r²SCAN+rVV10 gives B1 Ga1 In4 P6 (space group Cm) a theoretical band gap of 0.55 eV. HSE06 gives the In1 Pt3 (0001) surface (space group P6_3/mmc) (9.2 Å film) a theoretical band gap of 0.00 eV. In experiments on bulk In1 Pt3 (Cu3Au type, Pm-3m), the band gap is 0 eV (a metal, no gap).